When Ga2IrO5 [No. 10] is calculated with r2SCAN, the volumetric mass density is 7.66 g/cc, the E_compound − E_competing phases is 60 meV/atom, the energy of cohesion is 4.98 eV per atom and the Fermi-level density of states is 0.16 per eV per atom. When Mg3Co9Si16O39(CN)F9 [No. 1] is calculated with r²SCAN+U+rVV10, the volumetric mass density is 3.38 g/cc and the E_compound − E_competing phases is 42 meV/atom. When AlB2O4(OH) [P21/c] is calculated with r2SCAN, the volumetric mass density is 3.28 g/cc, the E_compound − E_competing phases is 42 meV/atom and the energy of cohesion is 6.11 eV per atom. We ran r2SCAN on Zn2ZrO4 [No. 31] and found that its volumetric mass density is 5.54 g/cc, its E_compound − E_competing phases is 44 meV/atom and its energy of cohesion is 5.35 eV per atom. We ran r²SCAN+rVV10 on Y3AlSb4 [Pmn21] and found that its volumetric mass density is 5.41 g/cc, its E_compound − E_competing phases is 88 meV/atom, its energy of cohesion is 4.52 eV per atom and its Fermi-level density of states is 0.15 per eV per atom. When Mg3ZrO5 [No. 14] is calculated with r2SCAN, the volumetric mass density is 4.24 g/cc, the E_compound − E_competing phases is 40 meV/atom and the energy of cohesion is 5.97 eV per atom. When Fe2Al2Si3 [P-1] is calculated with r2SCAN, the volumetric mass density is 4.15 g/cc, the E_compound − E_competing phases is 66 meV/atom and the energy of cohesion is 4.55 eV per atom. When MoP2S2 [No. 156] is calculated with r²SCAN+rVV10, the volumetric mass density is 3.80 g/cc, the E_compound − E_competing phases is 27 meV/atom and the energy of cohesion is 4.42 eV per atom. We ran r2SCAN on ZrO2 [No. 137] and found that its volumetric mass density is 6.04 g/cc and its energy of cohesion is 7.51 eV per atom. As measured, it has a density of 6.1 g/cm³ (tetragonal, theoretical density). As measured, ZrO2 (phase not stated) has a cohesive energy of 7.6 eV per atom. When La9Co2Bi9 [No. 139] is calculated with PBEsol, the volumetric mass density is 8.38 g/cc, the E_compound − E_competing phases is 108 meV/atom and the Fermi-level density of states is 0.42 per eV per atom. We ran r²SCAN+rVV10 on Mg2O(CN2) [No. 166] and found that its volumetric mass density is 2.89 g/cc, its E_compound − E_competing phases is 37 meV/atom and its energy of cohesion is 5.46 eV per atom. When K2NaCr3H12 [No. 15] is calculated with r2SCAN, the volumetric mass density is 2.22 g/cc, the E_compound − E_competing phases is 27 meV/atom and the energy of cohesion is 2.45 eV per atom. We ran r²SCAN+U on TiVO4 [No. 12] and found that its volumetric mass density is 3.84 g/cc and its E_compound − E_competing phases is 5 meV/atom. When TiGaSn [P1] is calculated with r2SCAN, the volumetric mass density is 6.01 g/cc, the E_compound − E_competing phases is 94 meV/atom, the energy of cohesion is 3.88 eV per atom and the Fermi-level density of states is 0.47 per eV per atom. When CoTa2O7 [P1] is calculated with r²SCAN+U+rVV10, the volumetric mass density is 6.77 g/cc and the E_compound − E_competing phases is 162 meV/atom. When ScAlCO [No. 186] is calculated with r2SCAN, the volumetric mass density is 3.58 g/cc, the E_compound − E_competing phases is -36 meV/atom and the energy of cohesion is 6.45 eV per atom.